We ran MS-PBEl on the (100) surface of Hf2CoAu (space group P21/m) (10.0 Å film) and found that its density of electronic states g(E) within roughly 0.2 eV on either side of the Fermi level is 0.886 states/eV per atom.
When Cd substituting for Bi in Bi2Fe4O9 (space group Pbam) (1 in 4) is calculated with PBEsol+DMFT (remark: not the ground state), the largest paramagnetic-state d-shell local moment at long times is 4.645 μ_B and the maximum instantaneous local moment of a d shell is 4.682 μ_B.
When a (010) slab of Hf₃PTe₃ (space group P2₁/m, monoclinic) (9.6 Å slab) is calculated with rev-vdW-DF2 (remark: doubtful: it includes the strain energy of another functional's geometry), the surface energy γ is 1.2 J m-2.
When Cd incorporated on the In sublattice in LaZnIn intermetallic (space group P6₃mc, hexagonal) (site fraction 1/8) is calculated with optB88-vdW, the density of electronic states g(E) within roughly 0.4 eV on either side of the Fermi level is 0.626 states/eV per atom.